monoclinic In$_3$Al$_2$N$_3$As$_2$ [Cm] by AM05 => energy of formation -0.29 eV/atom
monoclinic Na$_2$BaSrB$_2$O$_6$ [Cm], under biaxial strain of -1% in the (100) plane by PBEsol => mean electron mass 0.52 m_e
C20H18F2N2O4 [P-1] by PET-OMat-S+D3(BJ) (machine-learned potential) (remark: without LO-TO splitting) => top optical phonon 3165 cm-1
orthorhombic Cu$_2$MgCl$_4$ [Aem2], at 1 GPa by PBEsol (remark: doubtful) => hole mass (harmonic mean over directions) 1.575 m_e
orthorhombic SrCaPd$_2$O$_6$ [Amm2], ε = -2.4% along [010], all other strain components zero by r2SCAN => computed band gap 0.91 eV
rhombohedral Ga$_5$As$_4$Sb [R$\bar{3}$m] by PET-OMAD-S (machine-learned potential) => energy of formation -0.04 eV/atom
tetragonal Ba$_2$IrO$_4$ [I4/mmm], lattice parameters set to Sr$_2$IrO$_4$ values by r2SCAN (remark: doubtful: the cells may be in different spin or electronic states, so their differences needn't come from the stated change) => density of states within about 0.2 eV of the Fermi level 0.428 states/eV per atom, shear modulus (Hill average) 62.50 GPa, Young's modulus (Hill average) 170.7 GPa, elastic constant C11 345.0 GPa, elastic constant C12 177.9 GPa
rhombohedral LaPdCuCd [R3m] by HSE06 => lowest optical phonon at the zone centre (negative if imaginary) 67.20 cm⁻¹
β-O [R$\bar{3}$m], +2% biaxial strain parallel to (0001), zero out-of-plane strain by r2SCAN+D3(BJ) => net moment 1.00 μB/atom
MnNiSi [P63/mmc] by HISS (remark: doubtful) => volume 12.5 Å³/atom
tetragonal Hf$_4$VCN$_4$ [I4mm] by MS0 (remark: doubtful: the cell isn't fully relaxed) => energy of formation -1.47 eV/atom
monoclinic CuZnGaSe$_3$ [Cc] by PBEsol => volume 21.8 Å³/atom